First-principles data

PBEsol ΔSCF on r2SCAN geometries predicts that the complex formed by Ca replacing Al and a vacancy on the N sublattice in 2H-AlN (charge +2, atom: Al with 4 N at 1.83 to 2.12 Å and 3 Al at 2.60 to 2.61 Å, 2.7 Å from the defect) (remark: such values missed their lab check, which had only other elements) has an Al 2p binding energy shift with respect to the pristine bulk of 1.32 eV.